hexagonal ZrO (space group P-62m) (at 5 GPa) was studied in mBEEF, where its N(E) within ~0.2 eV of E$_F$ equals 0.028 states/eV per atom.
Within LDA, Au2Pt7 (space group P-31m) is found to have a N(E) within ~0.2 eV of E$_F$ of 1.303 states/eV per atom, a G$_{Hill}$ of 59.22 GPa, a Hill Young's modulus E$_H$ of 166.0 GPa, an elastic tensor component C$_{11}$ of 404.2 GPa, an elastic tensor component C$_{12}$ of 232.9 GPa and an elastic tensor component C$_{13}$ of 214.2 GPa.
Pd$_6$NiAl$_2$ (space group Fmmm, No. 69) was studied in PBEsol+SOC, where its N(E) within ~0.2 eV of E$_F$ equals 0.618 states/eV per atom.
Within PBEsol, InCoS$_2$ (space group R-3m, No. 166) is found to have a N(E) within ~0.2 eV of E$_F$ of 0.517 states/eV per atom, a mean Fermi velocity ⟨v$_F$⟩ of 3.504 10⁵ m/s, a G$_{Hill}$ of 25.73 GPa, a Hill Young's modulus E$_H$ of 68.99 GPa, an elastic tensor component C$_{11}$ of 128.1 GPa and an elastic tensor component C$_{12}$ of 69.77 GPa.
MgCu$_4$P$_2$ (space group R-3m, No. 166) (+2% uniaxial strain along [11-20]) was studied in WC, where its N(E) within ~0.2 eV of E$_F$ equals 0.140 states/eV per atom.
CrMnGe (space group P63/mmc) was studied in LDA, where its N(E) within ~0.2 eV of E$_F$ equals 1.287 states/eV per atom, its spin polarization near E$_F$ equals -2.75 % and its maximum atom-resolved spin moment equals 0.461 μ_B.
Within PBEsol, AgBi (space group Cmcm, No. 63) is found to have a N(E) within ~0.2 eV of E$_F$ of 0.430 states/eV per atom and a mean Fermi velocity ⟨v$_F$⟩ of 9.728 10⁵ m/s.
Within HSE06, Lu$_2$BiO$_2$ (space group I4/mmm, No. 139) (at 16 GPa) is found to have a N(E) within ~0.2 eV of E$_F$ of 0.083 states/eV per atom.
SrMg$_2$Li$_6$ (space group Immm, No. 71) was studied in HSE03, where its N(E) within ~0.2 eV of E$_F$ equals 0.542 states/eV per atom.
Within PBEsol, BaFe2Ga5 (space group Immm) is found to have a N(E) within ~0.2 eV of E$_F$ of 0.780 states/eV per atom, a spin polarization near E$_F$ of -35.36 % and a maximum atom-resolved spin moment of 1.169 μ_B.
VCo$_6$Ge (space group P4/mmm, No. 123) was studied in LDA, where its N(E) within ~0.2 eV of E$_F$ equals 1.387 states/eV per atom, its spin polarization near E$_F$ equals -21.92 % and its maximum atom-resolved spin moment equals 1.268 μ_B.
Within r²SCAN, La2Au6Tl (space group P-3m1) is found to have a N(E) within ~0.2 eV of E$_F$ of 0.435 states/eV per atom, a G$_{Hill}$ of 18.55 GPa, a Hill Young's modulus E$_H$ of 52.02 GPa, an elastic tensor component C$_{11}$ of 102.7 GPa, an elastic tensor component C$_{12}$ of 70.39 GPa and an elastic tensor component C$_{13}$ of 83.33 GPa.
PuPt$_2$Si$_2$ (space group P4/nmm, No. 129) (+0.5% biaxial strain in the (001) plane) was studied in vdW-DF2 (remark: not the ground state), where its N(E) within ~0.2 eV of E$_F$ equals 1.526 states/eV per atom, its spin polarization near E$_F$ equals 67.96 % and its maximum atom-resolved spin moment equals 5.074 μ_B.
Within r2SCAN+SOC, KReBr$_6$ (space group R-3, No. 148) is found to have a N(E) within ~0.2 eV of E$_F$ of 0.513 states/eV per atom, a maximum atom-resolved spin moment of 1.718 μ_B and a largest orbital moment magnitude on any atom of 0.091 μ_B.
ScPt$_5$In$_2$ (space group I4/mmm, No. 139) (+1.5% biaxial strain in the (001) plane, other dimensions held) was studied in r²SCAN, where its N(E) within ~0.2 eV of E$_F$ equals 0.259 states/eV per atom, its strain energy equals 8.893 meV atom⁻¹ and its mean in-plane normal stress in the tension-positive convention equals 5.522 GPa.
Within optB88-vdW, A15 Cr$_3$Ir is found to have a N(E) within ~0.2 eV of E$_F$ of 1.500 states/eV per atom.